Simulation summary

## CrN₂ in P6₃/mmc, no. 194, point defect Oᵢ
DFT-r2SCAN results
binding energy Eb of one inserted O atom: -4.89 eV
ΔV on adding one O atom: 13.9 Å³
change in total cell magnetisation on addition of one oxygen atom: 0.00 μ_B